Simulation summary

NbVInC [P-3m1], Mo substitutional on Nb, 1 out of 8; r2SCAN+rVV10 (remark: doubtful: the average over energy may be far from the value at the Fermi level itself, and can even change the other way); density of states within about 0.4 eV of the Fermi level 0.565 states/eV per atom